Relaxed structures from a DFT study of an N vacancy near the interface of amorphous Al2O3 on amorphous Si3N4

They can include metastable forms and reference structures, such as a clean host or a free molecule. Learned potentials proposed many of the starting structures, and made any amorphous part.

A periodic cell (Al104N143O156Si108, charge -1), relaxed in HSE06:
511
Lattice="11 11 0 -11 11 0 0 0 22.616" pbc="T T T"
O 3.937 7.566 0.047
Si 0.864 17.207 0.125
O 0.122 4.756 0.247
Si 0.9 6.213 0.177
Si -5.164 12.126 0.232
Si 5.82 12.137 0.222
N -4.388 13.658 0.226
N 6.599 13.679 0.226
O 0.104 15.746 0.195
N 4.518 15.856 0.274
N -0.271 1.939 0.416
N 4.549 4.897 0.4
N -0.268 12.924 0.418
N 0.113 21.249 0.433
O 0.024 7.535 0.526
N 0.126 10.238 0.457
O 0.008 18.541 0.476
Si -0.859 8.893 0.725
Al -9.002 9.911 0.75
Al 2.02 9.914 0.746
Si -0.878 19.902 0.69
N 2.295 3.251 0.81
N 2.272 14.243 0.764
Si -4.994 15.172 0.792
Si 5.986 15.202 0.758
Al -2.221 2.36 0.97
Al -2.213 13.351 0.953
O -2.399 11.548 1.104
O 8.565 11.565 1.129
Si -7.829 12.758 1.079
Si 3.156 12.767 1.053
N 2.182 17.044 1.166
Si 3.148 4.649 1.347
N 2.192 6.074 1.252
N -9.038 11.63 1.327
N 1.966 11.633 1.313
Si 3.134 15.628 1.277
N -4.096 9.115 1.387
N 6.851 9.18 1.379
Si 3.29 18.323 1.405
Si 0.295 0.665 1.51
Si 0.305 11.662 1.522
Si 3.288 7.368 1.561
N -2.248 6.045 1.663
N -2.099 16.945 1.654
N -4.931 11.558 1.81
N 6.022 11.563 1.812
Si 6.194 7.657 1.876
N -8.527 8.69 2.017
Si -3.499 10.688 1.988
Si 7.451 10.687 2.006
N 2.541 8.794 2.078
N -4.587 4.666 2.339
N -1.507 8.995 2.27
N -1.485 19.959 2.252
N -6.327 7.002 2.389
N -4.571 15.652 2.381
Si -5.161 8.343 2.524
N 4.018 12.925 2.531
N 4.61 7.033 2.625
Si -2.377 7.501 2.613
N -6.96 12.866 2.558
Si -2.171 18.385 2.625
N -2.189 3.168 2.68
Si -2.873 4.748 2.663
N -2.178 14.136 2.694
Si -2.844 15.727 2.674
N 3.642 4.468 3.041
Si -6.108 11.394 3.049
Si 4.797 11.423 3.009
N 3.651 15.504 2.973
N -0.09 0.311 3.138
N -6.183 9.584 3.127
Si 5.058 5.436 3.236
N 7.218 7.293 3.217
N -0.105 11.345 3.154
Si 5.08 16.462 3.166
N -3.933 7.477 3.351
Si 3.377 9.519 3.393
Si -7.825 9.287 3.461
Si -1.31 10.137 3.591
Si 9.685 10.118 3.572
N -2.921 10.775 3.642
N 8.08 10.767 3.634
Si -7.647 13.912 3.734
Si 3.336 13.954 3.719
N -8.164 10.946 3.901
N 2.765 11.072 3.947
N 1.666 2.492 3.974
N -1.546 7.207 4.039
N 1.653 13.543 3.989
N 0.328 4.915 4.115
Si -9.682 11.825 4.053
Si 1.264 11.888 4.105
N -1.361 18.212 4.051
N 0.409 15.952 4.189
Si -2.167 3.104 4.433
N -2.596 4.97 4.448
Si -2.138 14.096 4.447
N 5.563 11.615 4.532
N -2.534 15.962 4.46
N -5.392 11.712 4.556
Si -0.87 5.819 4.683
Si -3.777 6.432 4.71
Si -0.829 16.801 4.745
Si -3.758 17.396 4.671
N -5.32 5.644 4.788
N -5.27 16.597 4.821
Si 0.687 3.562 4.965
Si -3.788 11.434 4.981
Si 7.191 11.415 4.957
Si 0.709 14.58 5.017
N -8.256 8.794 5.119
N 2.925 8.896 5.078
N -0.976 9.506 5.166
N -0.972 20.513 5.155
N -3.318 13.186 5.305
N 7.64 13.183 5.269
N 4.022 13.79 5.34
N -6.987 13.769 5.355
N -0.791 2.791 5.491
N -0.766 13.792 5.515
Si -1.677 7.973 5.577
Si -8.288 10.492 5.596
Si 2.687 10.546 5.591
Si -1.643 18.971 5.572
N -9.842 11.239 5.684
N 1.12 11.275 5.729
Si -6.112 12.38 5.907
Si 4.873 12.368 5.878
N -3.36 18.504 5.904
N -3.371 7.469 6
N -0.742 6.693 6.197
N 7.198 10.304 6.335
N -0.786 17.669 6.267
Si 5.216 5.521 6.434
Si 3.014 7.878 6.428
N -3.8 10.302 6.351
Si -0.149 10.418 6.373
Si 5.186 16.525 6.415
Si -0.131 21.417 6.353
N 1.487 3.73 6.495
N 1.498 14.709 6.55
Si 2.939 18.829 6.485
N -7.192 11.272 6.627
N 3.78 11.312 6.634
Si 3.157 3.44 6.684
N -6.384 7.234 6.72
N 4.66 7.235 6.719
Si 3.171 14.43 6.704
Si -3.821 13.896 6.821
Si 7.158 13.895 6.798
N 3.786 4.954 7.031
Si 7.184 8.655 7.047
Si -3.818 8.662 7.089
N -1.281 11.504 7.071
N 9.734 11.503 7.052
N 3.775 15.953 7.055
Si -0.978 2.169 7.164
N 1.872 6.77 7.178
N -4.956 12.634 7.194
N 6.033 12.626 7.165
Si -0.966 13.164 7.186
N 1.836 17.728 7.246
N -4.72 15.369 7.278
N 6.266 15.375 7.254
Si 0.195 6.526 7.545
Si 8.358 10.682 7.534
N 0.447 9.425 7.623
Si -2.652 10.687 7.561
Si 0.16 17.5 7.601
N 0.444 20.415 7.614
N -2.221 8.993 7.687
N 8.782 8.985 7.656
N -2.395 2.877 7.809
N -7.818 8.978 7.839
N 3.206 8.988 7.833
N -2.381 13.876 7.834
Si 0.87 3.932 8.114
N -7.522 13.527 8.119
N 3.501 13.534 8.146
Si 2.935 5.855 8.203
Si -6.449 7.996 8.24
Si 4.566 8 8.238
Si -7.484 11.835 8.221
Si 3.522 11.842 8.23
Si 0.877 14.917 8.166
Si 2.929 16.833 8.25
N -0.306 5.086 8.437
N 0.243 2.39 8.463
N 6.199 8.415 8.542
N 0.245 13.375 8.497
N -0.305 16.067 8.502
N -4.823 8.423 8.56
Si -0.835 8.855 8.619
Si 1.834 9.648 8.622
Si -9.18 9.65 8.627
Si -0.844 19.855 8.61
N -8.968 11.322 8.814
N 2.045 11.318 8.83
Si -4.746 12.111 8.834
Si 6.255 12.105 8.806
N 2.144 4.617 9.041
N -0.284 7.37 8.961
N 7.606 11.041 9.037
Si -4.965 15.056 9.042
Si 6.024 15.06 9.027
N -0.322 18.369 8.995
N -3.401 11.038 9.065
N 2.147 15.601 9.095
N 3.823 6.88 9.373
N -6.244 11.486 9.38
N 4.768 11.476 9.372
N 3.82 17.881 9.391
Si -2.724 3.243 9.47
Si -2.713 14.238 9.49
Si 3.247 3.442 9.577
N -3.511 4.807 9.581
N -4.303 13.545 9.585
N 6.689 13.545 9.553
Si 3.259 14.43 9.61
N -3.495 15.804 9.584
Si 1.173 1.545 9.67
Si 1.184 12.527 9.692
Si -0.413 6.028 9.928
N -1.084 9.783 9.976
N -6.341 15.306 9.998
N 4.666 15.309 10.014
Si -0.415 17.034 9.973
N -1.083 20.803 9.954
Si -4.812 8.44 10.296
Si 6.205 8.434 10.276
N 1.612 9.145 10.258
N 1.607 20.152 10.262
Si -2.615 10.32 10.441
Si 8.383 10.329 10.42
N 2.32 2.468 10.618
N 2.333 13.445 10.642
Al -7.932 8.12 10.697
Al 3.076 8.122 10.68
N -1.664 3.074 10.811
O -4.702 6.75 10.843
O 6.301 6.746 10.83
N -6.302 9.107 10.844
N 4.712 9.098 10.824
N -1.655 14.06 10.829
Si -3.333 5.743 10.894
O -1.789 6.201 10.885
Si 4.588 10.842 10.938
Si -6.424 10.851 10.949
Si -3.335 16.736 10.899
O -1.787 17.181 10.935
Si 0.299 21.055 10.942
N 0.266 0.843 10.966
Al 4.559 5.815 11.016
Si 0.305 10.035 10.954
N 0.276 11.823 10.985
Al 4.573 16.812 11.04
O 0.702 5.893 11.06
O 0.718 16.922 11.087
N -3.527 9.044 11.206
N 7.486 9.043 11.185
Si -1.169 1.602 11.556
Si -1.156 12.59 11.573
N -2.339 11.418 11.682
N 8.647 11.433 11.656
O 3.423 6.905 11.926
O -7.752 11.127 11.915
O 3.261 11.101 11.916
O 3.442 17.905 11.946
N -5.322 11.426 12.129
N 5.682 11.425 12.119
Al 2.658 12.748 12.316
Al -8.347 12.778 12.296
Al -1.765 3.998 12.421
O -3.318 4.992 12.438
O -0.013 9.561 12.42
Al -1.77 14.996 12.426
O -3.34 15.957 12.421
O -0.014 20.592 12.412
O 4.957 5.2 12.785
Al 0.945 5.801 12.758
O 4.97 16.175 12.808
Al 0.943 16.798 12.782
Al -3.644 11.306 12.896
Al 7.36 11.309 12.885
Al -3.693 8.465 12.984
Al 7.319 8.461 12.961
O -7.002 13.775 13.069
O 3.994 13.766 13.085
O -1.207 2.321 13.17
O -1.174 13.317 13.184
O 2.005 4.455 13.345
O -0.422 4.695 13.257
O -0.429 15.699 13.261
Al -6.234 10.236 13.409
Al 4.764 10.223 13.391
Al 5.345 12.743 13.43
Al -5.652 12.758 13.434
O 1.993 15.443 13.361
O -4.831 7.244 13.479
Al 4.314 7.234 13.45
O 6.179 7.241 13.459
Al -6.692 7.255 13.475
O 1.434 1.72 13.703
O 1.115 7.185 13.715
Al -1.066 9.729 13.709
O 1.437 12.697 13.714
O 1.143 18.195 13.714
Al -1.056 20.726 13.711
Al -4.499 5.496 13.821
O -2.121 8.273 13.815
Al -4.496 16.49 13.789
O -2.107 19.27 13.789
Al 0.663 3.382 13.932
Al 3.699 4.411 13.94
O 3.95 8.842 13.894
O -7.063 8.863 13.91
O -4.378 9.85 13.903
O 6.635 9.845 13.878
O -3.916 12.774 13.922
O 7.078 12.775 13.921
Al 0.635 14.354 13.916
Al 3.689 15.406 13.942
O 8.754 10.913 14.244
O -2.258 10.907 14.262
O -6.519 11.589 14.484
O 4.465 11.574 14.465
O 3.808 6.169 14.765
Al -2.191 12.701 14.849
Al 8.811 12.718 14.834
O 3.825 17.173 14.783
O 0.275 9.866 14.879
O 0.29 20.868 14.877
Al 0.87 8.2 15.02
Al -9.994 11.543 15.043
O -3.097 16.945 15.005
Al 0.891 19.203 15.023
O -3.13 5.979 15.09
Al 1.001 11.531 15.061
O -5.042 15.266 15.091
O 5.971 15.289 15.154
Al -2.182 7.432 15.416
Al -2.17 18.402 15.379
O -2.238 3.43 15.489
Al 7.493 10.261 15.543
O -2.237 14.409 15.481
O 3.4 3.682 15.645
Al -3.527 10.273 15.575
O -0.486 1.266 15.703
O 0.579 3.577 15.703
O -0.498 12.246 15.718
O 0.565 14.548 15.688
O 3.401 14.689 15.661
O -0.475 7.401 15.973
O -0.463 18.4 15.951
O -8.663 11.13 16.106
O 2.343 11.126 16.115
Al -3.528 15.555 16.132
Al -3.521 4.577 16.19
Al 3.089 6.779 16.22
O 2.185 8.297 16.185
Al -6.74 11.265 16.205
Al 4.271 11.262 16.19
Al 3.106 17.764 16.245
O 2.203 19.283 16.201
O -2.895 8.779 16.346
O 8.126 8.763 16.308
O -4.972 10.698 16.447
O 6.049 10.72 16.385
O -2.838 11.871 16.44
O 8.186 11.872 16.426
Al -6.026 14.467 16.498
Al 4.963 14.47 16.505
Al -0.916 3.582 16.65
O 1.751 5.697 16.607
Al -0.924 14.572 16.65
O 1.756 16.681 16.573
Al 2.009 3.948 16.709
Al 1.98 14.933 16.685
O -6.127 12.764 16.892
O 4.888 12.768 16.87
Al 0.169 6.3 17.205
Al 0.176 17.291 17.177
O -1.213 5.19 17.344
Al -8.672 9.725 17.268
Al 2.354 9.716 17.273
Al -4.387 12.334 17.305
Al 6.622 12.299 17.27
O -4.215 14.224 17.33
O -1.192 16.188 17.308
Al -1.085 11.808 17.372
Al 9.921 11.82 17.354
O 6.827 14.192 17.351
O -4.163 16.7 17.397
O -4.208 5.674 17.566
O 4.149 6.888 17.593
O -7.02 10.111 17.589
O 4.011 10.116 17.577
O 4.149 17.818 17.658
O -1.398 2.499 17.965
Al 5.883 7.006 18.038
O 9.567 10.2 18.048
O -1.405 13.492 17.969
O -6.498 15.175 18.048
O -1.425 10.187 18.071
O 4.559 15.15 18.098
Al -5.155 6.969 18.241
O 6.383 8.643 18.237
Al -2.792 8.962 18.241
Al 8.216 8.965 18.21
O 1.512 3.427 18.321
O -4.64 8.606 18.309
O 1.497 14.43 18.307
O 0.484 0.815 18.364
O 0.487 11.806 18.358
O 1.384 9.274 18.629
Al -5.583 10.105 18.629
O 1.332 20.279 18.601
Al 5.416 10.093 18.663
Al 6.319 15.322 18.745
O 0.776 6.452 18.833
O -2.033 7.444 18.831
O -4.291 11.379 18.836
O 6.697 11.393 18.827
Al -4.738 15.49 18.754
O 0.842 17.445 18.786
O -2.027 18.449 18.818
Al 3.808 6.215 19.291
Al 0.001 10.29 19.299
Al 3.648 17.232 19.302
Al -0.031 21.295 19.282
Al 1.48 1.926 19.424
Al -1.789 5.773 19.388
Al 1.465 12.921 19.42
Al -1.838 16.78 19.388
Al -1.785 3.161 19.525
O 5.551 6.094 19.534
Al -1.824 14.172 19.518
O -3.075 4.477 19.601
Al -6.984 14.381 19.619
O -3.093 15.491 19.556
O -7.735 12.798 19.695
O 3.252 12.799 19.697
Al 4.016 14.373 19.657
O -0.638 4.466 19.781
O -5.642 6.165 19.844
O -0.667 15.486 19.75
Al 1.131 4.831 19.936
Al 1.316 7.813 19.881
Al 1.09 15.81 19.902
Al 1.263 18.827 19.851
O 2.978 4.824 19.958
O 3.139 7.67 20.02
O 2.939 15.793 19.974
O 3.078 18.735 19.994
O -2.994 9.447 20.093
O 8.001 9.46 20.061
O -6.484 10.175 20.158
O 4.499 10.166 20.166
O -5.312 14.441 20.152
O 5.703 14.431 20.195
Al -3.105 11.299 20.302
Al 7.893 11.299 20.289
O -2.919 13.095 20.341
O -0.117 8.779 20.407
O 9.788 11.272 20.45
O 8.114 13.094 20.36
O -0.151 19.785 20.395
O -1.218 11.264 20.462
Al -1.77 8.186 20.608
Al -1.806 19.181 20.599
O -9.598 11.542 20.703
O 1.383 11.528 20.692
O 1.067 3.161 20.937
O 1.022 14.142 20.902
Al 3.31 11.336 20.954
Al -7.672 11.363 20.962
O -1.902 6.452 21.094
O 1.13 17.323 21.136
O -1.922 17.448 21.094
O 1.166 6.323 21.185
Al -6.902 8.717 21.173
Al 4.103 8.675 21.203
Al -3.824 14.426 21.214
Al 7.22 14.408 21.23
O 5.878 8.133 21.39
O -5.091 8.102 21.47
Al -0.066 0.537 21.697
Al -0.073 11.517 21.711
O -4.255 11.055 21.796
O 6.738 11.083 21.78
Al -5.676 6.346 21.851
O -8.128 9.78 21.887
O 2.834 9.758 21.852
O -4.168 5.265 22.213
Al -3.933 9.239 22.176
Al 7.026 9.259 22.159
O -2.182 14.676 22.24
O -4.127 16.162 22.213
O -2.219 3.735 22.289
O -2.122 8.779 22.288
O -2.152 19.795 22.269
N -6.813 12.21 22.413
N 4.175 12.212 22.392
Al -2.282 5.488 22.529
Al 5.532 6.577 22.473
O -7.086 7.461 22.489
Al -2.261 16.425 22.512
Si 0.801 3.272 22.59
Si 0.773 14.256 22.558
